Calculated properties

Formula & Case & Theory & Remark & Result \\
\hline
α-cristobalite SiO2(101) with 4.9 single silanols per nm² & reaction O-AlEt(OH)* + H2O → O-Al(OH)2* + C2H6 (co-reactant's ligand exchange; following O-H* + AlEt3 → O-AlEt2* + C2H6 and then O-AlEt2* + H2O → O-AlEt(OH)* + C2H6; the grafted Al is bonded to one O and one OH of the surface), 1.63 nm² cell & transition-state theory on RPBE//r2SCAN+rVV10 & r2SCAN+rVV10 missed its lab check on barriers & common logarithm of the rate coefficient in s⁻¹ for reaction from the adsorbed state at T = 400 °C 2.7 \\
otherwise clean Si(001)-(2×1) surface & reaction F* + H* → HF(g) (recombinative desorption) at facing atoms of two dimer rows (Si-F and Ge-H), in-plane supercell area 2.36 nm² & transition-state theory on r2SCAN+rVV10 & this method missed its lab check on barriers; a bare dimer is flat rather than buckled in some state; a spin crossing wasn't calculated; a state with two lone dangling bonds may have a lower, spin-polarized form & common logarithm of the reaction rate constant over the barrier (s⁻¹) at T = 400 °C -8.5; common logarithm of the reaction rate constant over the barrier (s⁻¹) at T = 600 °C -3.5; common logarithm of the reaction rate constant over the barrier (s⁻¹) at T = 800 °C -0.3; common logarithm of the reaction rate constant over the barrier (s⁻¹) at T = 1000 °C 1.9 \\
ZnF$_2$(110) plus one ZnF$_2$ unit & ligand transfer F* + AlCl(CH3)2 → CH3* + AlFCl(CH3), which hands CH3 to the added Zn atom (originally bonded to 5 F), 1.65 nm² slab cell & transition-state theory on ωB97M-V//r2SCAN+rVV10 & r2SCAN+rVV10 missed its lab check on barriers; a higher saddle may lie on the way; a surface atom is also pulled from its site; the products lie above the transition state & log10 of the unimolecular rate constant in s⁻¹ at 150 °C, adsorbed state to transition state 9.0; log10 of the unimolecular rate constant in s⁻¹ at 250 °C, adsorbed state to transition state 9.7; log10 of the unimolecular rate constant in s⁻¹ at 350 °C, adsorbed state to transition state 10.3 \\
Si(100)-(2×1), with one H on each dimer atom & etch step (*Si)2(*SiH)SiF + HF(g) + H2O(g) → (*Si)2SiF2 + *SiH2 + H2O(g) (HF breaking the Si-Si dimer bond, with H2O as the proton's relay), 1.18 nm² cell & transition-state theory on ωB97M-V//r2SCAN+rVV10 with a CCSD(T) cluster correction & r2SCAN+rVV10 missed its lab check on barriers & log10 of the unimolecular rate constant in s⁻¹ at 25 °C, adsorbed state to transition state -10.1; log10 of the unimolecular rate constant in s⁻¹ at 250 °C, adsorbed state to transition state -0.9 \\
hydroxylated α-Al$_2$O$_3$ (0001) with a bridging OH density of 15.3 nm⁻² & reaction O-H* + Zr(OMe)4 → O-Zr(OMe)3* + MeOH (first ligand exchange), A$_{cell}$ = 1.37 nm² & transition-state theory on rev-vdW-DF2//r2SCAN+rVV10 & r2SCAN+rVV10 missed its lab check on barriers; the products lie above the transition state & common logarithm of the rate coefficient in s⁻¹ for reaction from the adsorbed state at T = 100 °C 9.8; common logarithm of the rate coefficient in s⁻¹ for reaction from the adsorbed state at T = 200 °C 10.5; common logarithm of the rate coefficient in s⁻¹ for reaction from the adsorbed state at T = 300 °C 10.9; common logarithm of the rate coefficient in s⁻¹ for reaction from the adsorbed state at T = 400 °C 11.2 \\
(0001) face of β-Si$_3$N$_4$ bearing 6.0 NH$_2$ and 6.0 NH per 100 Å² & reaction N-H* + Ti(OEt)4 → N-Ti(OEt)3* + EtOH (first ligand exchange), A$_{cell}$ = 1.50 nm² & transition-state theory on r2SCAN+rVV10 & this method missed its lab check on barriers; the products lie above the transition state & common logarithm of the rate coefficient in s⁻¹ for reaction from the adsorbed state at T = 100 °C 5.4; common logarithm of the rate coefficient in s⁻¹ for reaction from the adsorbed state at T = 200 °C 7.0; common logarithm of the rate coefficient in s⁻¹ for reaction from the adsorbed state at T = 300 °C 8.0; common logarithm of the rate coefficient in s⁻¹ for reaction from the adsorbed state at T = 400 °C 8.8 \\
hydroxylated m-HfO$_2$($\bar{1}$11) (2.3 terminal OH nm⁻², 2.3 bridging OH nm⁻²) & reaction O-H* + O-InMe2* → (O)2InMe* + CH4 (later ligand exchange; following O-H* + InMe3 → O-InMe2* + CH4; the grafted In is bonded to one O and one OH of the surface), A$_{cell}$ = 1.31 nm² & transition-state theory on rev-vdW-DF2//r2SCAN+rVV10 & r2SCAN+rVV10 missed its lab check on barriers & decadic logarithm of the unimolecular rate constant in s⁻¹ for barrier crossing at 100 °C -5.8; decadic logarithm of the unimolecular rate constant in s⁻¹ for barrier crossing at 200 °C -1.8; decadic logarithm of the unimolecular rate constant in s⁻¹ for barrier crossing at 300 °C 0.8; decadic logarithm of the unimolecular rate constant in s⁻¹ for barrier crossing at 400 °C 2.7 \\
adsorbate-free anatase TiO$_2$(101) & reaction AlMe2(OiPr) → AlMe(OiPr)* + Me* (dissociative adsorption), A$_{cell}$ = 1.16 nm² & transition-state theory on RPBE//r2SCAN+rVV10 & r2SCAN+rVV10 missed its lab check on barriers; a lower path may exist & common logarithm of the rate coefficient in s⁻¹ for reaction from the adsorbed state at T = 100 °C 2.4; common logarithm of the rate coefficient in s⁻¹ for reaction from the adsorbed state at T = 200 °C 4.8; common logarithm of the rate coefficient in s⁻¹ for reaction from the adsorbed state at T = 300 °C 6.3; common logarithm of the rate coefficient in s⁻¹ for reaction from the adsorbed state at T = 400 °C 7.4 \\
H-terminated Ge(110) except at the reaction site & reaction PH2* + H* → PH* + H2(g) (elimination from an adsorbed fragment; the group's H leaves with the other site's H) at two bonded surface atoms (Ge-PH2 and Ge-H), in-plane supercell area 1.36 nm² & transition-state theory on RPBE//r2SCAN+rVV10 & not checked against measurements & common logarithm of the reaction rate constant over the barrier (s⁻¹) at T = 300 °C -1.3; common logarithm of the reaction rate constant over the barrier (s⁻¹) at T = 400 °C 1.0; common logarithm of the reaction rate constant over the barrier (s⁻¹) at T = 500 °C 2.7 \\
(0001) surface of rhenium carrying 3.8 O per nm² on the terrace & etch step *ReO2 + *O → ReO3(g) (the Re is an adatom, and takes O from the terrace), 1.05 nm² slab cell & transition-state theory on RPBE//r2SCAN+rVV10 & not checked against measurements; a higher saddle may lie on the way; the products lie above the transition state & log10(k [s⁻¹]) of the activated step at 25 °C -4.0; log10(k [s⁻¹]) of the activated step at 250 °C 3.4; log10(k [s⁻¹]) of the activated step at 600 °C 7.3 \\
bare Pt(111) facet & reaction W(CO)5* → W(CO)4* + CO* (further dissociation; following W(CO)6 → W(CO)5* + CO*; the grafted W is bonded to four Pt of the surface), in-plane supercell area 1.07 nm² & transition-state theory on RPBE//r2SCAN+rVV10 & not checked against measurements; its electronic state is in doubt & common logarithm of the reaction rate constant over the barrier (s⁻¹) at T = 100 °C 11.2; common logarithm of the reaction rate constant over the barrier (s⁻¹) at T = 200 °C 11.5; common logarithm of the reaction rate constant over the barrier (s⁻¹) at T = 300 °C 11.7; common logarithm of the reaction rate constant over the barrier (s⁻¹) at T = 400 °C 11.9 \\
amorphous Si2N2O with 1.7 NH2, 3.4 OH and 3.4 NH per nm² & reaction NH2* + H2O → OH* + NH3 (surface group's replacement), 1.18 nm² cell & transition-state theory on r2SCAN+rVV10 & not checked against measurements; its edge-sharing tetrahedra may be unusually reactive; one patch of a glass that a learned potential made & common logarithm of the rate coefficient in s⁻¹ for reaction from the adsorbed state at T = 400 °C 4.1 \\
3C-SiC(001)-2x1, H-covered except at the site & reaction H(g) + NH2* → NH* + H2(g) (abstraction by a radical) at a surface Si atom, H bonded to a neighbouring Si, A = 1.52 nm² per cell & transition-state theory on RPBE//r2SCAN+rVV10 & r2SCAN+rVV10 missed its lab check on barriers; an electron probably moves on adsorption; the surface has already gained unpaired spins & log10 of the rate coefficient in s⁻¹ for crossing the barrier out of the adsorbed state at 1100 °C 11.5; log10 of the rate coefficient in s⁻¹ for crossing the barrier out of the adsorbed state at 1350 °C 11.9 \\
otherwise clean InN(10-10) & reaction CH3* + H* → CH4(g) (recombinative desorption) at two bonded surface atoms (In-CH3 and N-H), 1.61 nm² cell & transition-state theory on rev-vdW-DF2//r2SCAN+rVV10 & r2SCAN+rVV10 missed its lab check on barriers & common logarithm of the reaction rate constant over the barrier (s⁻¹) at T = 400 °C -3.3; common logarithm of the reaction rate constant over the barrier (s⁻¹) at T = 550 °C -0.3; common logarithm of the reaction rate constant over the barrier (s⁻¹) at T = 700 °C 1.8 \\
hydroxylated rutile SnO$_2$(110) with 4.7 terminal and 4.7 bridging OH groups per nm² & reaction OH* + HCOOH → O2CH* + H2O (surface group's replacement), in-plane supercell area 1.29 nm² & transition-state theory on rev-vdW-DF2//r2SCAN+rVV10 & not checked against measurements; sensitive to the slab's thickness & log10 of the rate coefficient in s⁻¹ for crossing the barrier out of the adsorbed state at 300 °C 3.5; log10 of the rate coefficient in s⁻¹ for crossing the barrier out of the adsorbed state at 400 °C 4.8 \\
AlN(0001) surface with spectator H adatoms away from the reaction site & reaction C2H5* → H* + C2H4(g) (β-hydride elimination; the group's β H atom goes to a surface Al atom that is two bonds from its site) at two neighbouring top atoms (Al-C2H5 and Al-H), H-covered to 0.75 monolayer, 1.00 nm² periodic surface cell & transition-state theory on ωB97M-V//r2SCAN+rVV10 & not checked against measurements; the products lie above the transition state & common logarithm of the reaction rate constant over the barrier (s⁻¹) at T = 1100 °C 10.4; common logarithm of the reaction rate constant over the barrier (s⁻¹) at T = 1350 °C 10.9; common logarithm of the reaction rate constant over the barrier (s⁻¹) at T = 1600 °C 11.3 \\
diamond(001)-2x1, H-covered except at the site & reaction PH2* → PH* + H* (decomposition of an adsorbed fragment; the group's H moves to a surface C atom that is bonded to its site) at the two atoms of one dimer (C-PH2 and bare C), in-plane supercell area 1.01 nm² & transition-state theory on r2SCAN+rVV10 & this method missed its lab check on barriers & common logarithm of the reaction rate constant over the barrier (s⁻¹) at T = 700 °C 9.8; common logarithm of the reaction rate constant over the barrier (s⁻¹) at T = 900 °C 10.3; common logarithm of the reaction rate constant over the barrier (s⁻¹) at T = 1100 °C 10.7 \\